With r²SCAN with semicore states, we obtain for an O atom (bonded to 1 In, 1 Ga and 1 Zn at 1.81 to 2.08 Å) in amorphous InGaZnO4 of low density (5.53 g/cm³) (defect-free, quenched sample 6) (remark: such values missed their lab check; a learned potential made the glass) a quadrupole coupling C_Q of ¹⁷O of 3.98 MHz.